DFT results

crystal & symmetry & system & theory & result \\
\hline
BaLaAu$_{2}$Sn$_{2}$ & P$\bar{3}$m1, No. 164 & uniaxially strained by +1% along [0001] & GGA-PBEsol & DOS within ~0.2 eV of E$_{F}$ 0.462 states/eV per atom; E$_{strained}$ − E$_{unstrained}$ 0.228 meV per atom; uniaxial tensile stress (negative in compression) 0.379 GPa \\
TaIr$_{7}$ & Fm$\bar{3}$m, No. 225 & - & HSE & DOS within ~0.2 eV of E$_{F}$ 0.626 states/eV per atom; Voigt–Reuss–Hill shear modulus 252.1 GPa; Hill-averaged Young's modulus 618.4 GPa; C11 629.6 GPa; C12 250.0 GPa; C44 304.9 GPa \\
Ge$_{8}$SiC & Imm2, No. 44 & (001)-plane biaxial strain: -1.2% & r2SCAN+D3(BJ)-ATM & DOS within ~0.2 eV of E$_{F}$ 0.050 states/eV per atom \\
CaRh$_{2}$Ge$_{2}$ & I4/mmm, No. 139 & - & HSE & DOS within ~0.2 eV of E$_{F}$ 0.222 states/eV per atom \\